Simulation summary

Task: estimate the GGA-PBE result for rhombohedral Cr2LaO6Y (space group R3, rhombohedral) (+2% strain along [0001], no Poisson relaxation).
Answer: mean NN distance 2.055 Å, distance from chromium to the closest atom in its first coordination shell 1.984 Å and longest Cr bond length in the first coordination shell 2.011 Å

Task: estimate the GGA-PBEsol result for monoclinic Ge2NiPt (space group P21/c, monoclinic) (-3.6% strain along [001], no Poisson relaxation).
Answer: mean NN distance 2.359 Å, distance from nickel to the closest atom in its first coordination shell 2.327 Å and longest Ni bond length in the first coordination shell 2.866 Å

Q: What does GGA-PBEsol give for rhombohedral ordered SnSe0.5Te0.5 (space group R-3m, rhombohedral) (in the unit cell of Ge2SeTe)?
A: The mean NN distance is 2.833 Å and the average Sn-site bond length (6 nearest neighbors) is 2.868 Å.

Task: estimate the GGA-PBE result for a sheet of arsenic(III) sulfide.
Answer: mean NN distance 2.323 Å, distance between the outermost atomic planes 6.143 Å, lattice constant a 3.581 Å, b lattice parameter 9.194 Å and average distance from the S site to the atoms in its nearest-neighbour shell 2.507 Å

Task: estimate the GGA-PBEsol result for orthorhombic AlAsIn2Sb2 (space group Imm2, orthorhombic) (in the unit cell of In2GaSb2As).
Answer: mean NN distance 2.612 Å and average Al-site bond length (4 nearest neighbors) 2.597 Å

Task: estimate the GGA-PBEsol result for Pd7Ge2Si2 (space group P3m1) (on the lattice of Ni7Ge2Si2).
Answer: mean NN distance 2.325 Å and average distance from the Pd site to the atoms in its nearest-neighbour shell 2.522 Å

Task: estimate the GGA-PBEsol result for trigonal HgS2Te2Zn3 (space group P3m1, trigonal) (-1.5% biaxial strain parallel to (0001), zero out-of-plane strain).
Answer: mean NN distance 2.435 Å, distance from mercury to the closest atom in its first coordination shell 2.477 Å and longest Hg bond length in the first coordination shell 2.738 Å

Q: What does GGA-PBE give for SnPb3Se4 (space group Cmmm) (+1.5% biaxial strain in the (001) plane, other dimensions held)?
A: The mean NN distance is 3.097 Å, the distance from selenium to the closest atom in its first coordination shell is 3.076 Å and the longest Se bond length in the first coordination shell is 3.161 Å.

Q: What does GGA-PBEsol give for monoclinic GaInO3 (space group Cm, monoclinic) (+1.6% strain along [001], no Poisson relaxation)?
A: The mean NN distance is 1.963 Å, the distance from oxygen to the closest atom in its first coordination shell is 1.873 Å and the longest O bond length in the first coordination shell is 2.194 Å.

Q: What does GGA-PBEsol give for orthorhombic O4TiV (space group Pmn21, orthorhombic) (under +6.75% shear between [001] and [100])?
A: The mean NN distance is 1.796 Å, the distance from oxygen to the closest atom in its first coordination shell is 1.708 Å and the longest O bond length in the first coordination shell is 1.948 Å.

Task: estimate the GGA-PBEsol result for monoclinic Co2Si4TiZr (space group Pm, monoclinic) (+3% biaxial strain parallel to (100), zero out-of-plane strain).
Answer: mean NN distance 2.448 Å, distance from cobalt to the closest atom in its first coordination shell 2.368 Å and longest Co bond length in the first coordination shell 2.621 Å

Q: What does GGA-PBE give for monoclinic zirconium dioxide (space group P21/c, monoclinic) (+1.5% biaxial strain parallel to (001), zero out-of-plane strain)?
A: The mean NN distance is 2.112 Å, the distance from zirconium to the closest atom in its first coordination shell is 2.078 Å and the longest Zr bond length in the first coordination shell is 2.356 Å.

Task: estimate the r²SCAN result for trigonal Al2BP3 (space group P3m1, trigonal) (in the unit cell of Ga2BP3).
Answer: mean NN distance 2.163 Å and average Al-site bond length (4 nearest neighbors) 2.300 Å

Task: estimate the GGA-PBEsol result for HfSi4C3Ge2 (space group I-4m2) (-3% uniaxial strain along [001], other dimensions held).
Answer: mean NN distance 2.017 Å, distance from silicon to the closest atom in its first coordination shell 1.891 Å and longest Si bond length in the first coordination shell 1.948 Å

Task: estimate the PBE+D3(BJ) result for trigonal ReS2TaTe2 (space group P3m1, trigonal) (+1.5% biaxial strain parallel to (0001), zero out-of-plane strain).
Answer: mean NN distance 2.540 Å, distance from tantalum to the closest atom in its first coordination shell 2.474 Å and longest Ta bond length in the first coordination shell 2.779 Å

Task: estimate the GGA-PBEsol result for rhombohedral lanthanum gallate (in the unit cell of LaTiO3).
Answer: mean NN distance 2.076 Å and average Ga-site bond length (6 nearest neighbors) 1.994 Å

Q: What does PBE+D3(BJ) give for orthorhombic LaLuTe6 (space group Amm2, orthorhombic) (+2.4% strain along [100], no Poisson relaxation)?
A: The mean NN distance is 3.128 Å, the distance from lutetium to the closest atom in its first coordination shell is 3.114 Å and the longest Lu bond length in the first coordination shell is 3.285 Å.

Q: What does GGA-PBEsol give for tetragonal LaO8V2Y (space group I-4m2, tetragonal) (under +1.12% shear between [110] and [001])?
A: The mean NN distance is 1.822 Å, the distance from oxygen to the closest atom in its first coordination shell is 1.709 Å and the longest O bond length in the first coordination shell is 1.717 Å.

Task: estimate the GGA-PBEsol result for trigonal AsGa4PSb2 (space group P3m1, trigonal) (in the unit cell of In4PAsSb2).
Answer: mean NN distance 2.647 Å and average Ga-site bond length (4 nearest neighbors) 2.711 Å

Task: estimate the GGA-PBE result for tetragonal HfO9Sr3Ti2 (space group P4/mmm, tetragonal) (+2% biaxial strain parallel to (001), zero out-of-plane strain).
Answer: mean NN distance 2.164 Å, distance from oxygen to the closest atom in its first coordination shell 1.927 Å and longest O bond length in the first coordination shell 2.111 Å

Q: What does GGA-PBEsol give for monoclinic ordered Ba0.5Ca0.5Sb2 (space group Pm, monoclinic) (-3% biaxial strain parallel to (100), zero out-of-plane strain)?
A: The mean NN distance is 3.049 Å, the distance from antimony to the closest atom in its first coordination shell is 2.903 Å and the longest Sb bond length in the first coordination shell is 3.527 Å.

Q: What does GGA-PBEsol give for orthorhombic FeMnNi2 (space group Imm2, orthorhombic) (+1% biaxial strain parallel to (100), zero out-of-plane strain)?
A: The mean NN distance is 2.466 Å, the distance from manganese to the closest atom in its first coordination shell is 2.453 Å and the longest Mn bond length in the first coordination shell is 2.523 Å.

Task: estimate the GGA-PBEsol result for cubic indium monoselenide (space group Fm-3m, cubic) (in the unit cell of InTe).
Answer: mean NN distance 3.079 Å and average Se-site bond length (6 nearest neighbors) 3.079 Å

Task: estimate the GGA-PBEsol result for monoclinic Ge3N8SiSn2 (space group C2/m, monoclinic) (+1.6% strain along [100], no Poisson relaxation).
Answer: mean NN distance 1.958 Å, distance from silicon to the closest atom in its first coordination shell 1.951 Å and longest Si bond length in the first coordination shell 1.988 Å

Task: estimate the GGA-PBEsol result for monoclinic In2N7Sc4Y (space group Cm, monoclinic) (+3.6% strain along [010], no Poisson relaxation).
Answer: mean NN distance 2.258 Å, distance from indium to the closest atom in its first coordination shell 2.232 Å and longest In bond length in the first coordination shell 2.416 Å

Task: estimate the r²SCAN result for monoclinic Ga3P2Sb (space group P2/m, monoclinic) (in the unit cell of Ga3As2Sb).
Answer: mean NN distance 2.631 Å and average P-site bond length (6 nearest neighbors) 2.695 Å

Task: estimate the GGA-PBEsol result for rock-salt zirconium mononitride (space group Fm-3m, cubic) (+2% biaxial strain parallel to (001), zero out-of-plane strain).
Answer: mean NN distance 2.276 Å, distance from nitrogen to the closest atom in its first coordination shell 2.276 Å and longest N bond length in the first coordination shell 2.321 Å

Q: What does GGA-PBE give for monoclinic MgO6Zn5 (space group Cm, monoclinic) (+2.4% biaxial strain parallel to (001), zero out-of-plane strain)?
A: The mean NN distance is 2.031 Å, the distance from zinc to the closest atom in its first coordination shell is 2.034 Å and the longest Zn bond length in the first coordination shell is 2.043 Å.

Q: What does r²SCAN give for a sheet of Bi4PbSnTe8?
A: The mean NN distance is 3.059 Å, the distance between the outermost atomic planes is 11.74 Å, the lattice constant a is 4.415 Å, the b lattice parameter is 7.648 Å and the average Pb-site bond length (3 nearest neighbors) is 3.044 Å.

Task: estimate the GGA-PBE result for trigonal CaGaHSi (space group P3m1, trigonal) (remark: doubtful).
Answer: mean NN distance 2.111 Å

Q: What does GGA-PBEsol give for La3AlC (space group Pm-3m) (+3.6% shear strain between [110] and [001])?
A: The mean NN distance is 2.771 Å, the distance from carbon to the closest atom in its first coordination shell is 2.568 Å and the longest C bond length in the first coordination shell is 2.568 Å.

Q: What does GGA-PBEsol give for orthorhombic CoIrTi (space group Imma, orthorhombic) (in the unit cell of WCoIr)?
A: The mean NN distance is 2.509 Å and the average Ti-site bond length (16 nearest neighbors) is 2.877 Å.